formula, symmetry, case, theory, result, experimental value
SrCaRuH6, F-43m, -, SevenNet-0 (machine-learned potential), incompressibility 56 GPa, -
Mg2SnSiAs4 (100) surface, I-4, film 15.0 angstroms in thickness, DFT-HSE06, E_vac − E_CBM 3.54 eV, -
MnAl, Pm-3m, -, DFT-PBEsol, density of states within about 0.4 eV of the Fermi energy 0.981 states/eV per atom; degree of spin polarisation around EF -76.36 %; largest local magnetic moment (spin contribution) 1.838 μB, "MnAl (τ, P4/mmm): ordered moment 1.94 μB (for Mn)"
K2LiRhH6, Fm-3m, -, DFT-PBEsol, "average ε∞ 3.977; n_avg (long-wavelength limit, mean over directions) 1.994; ne − no 0.000", -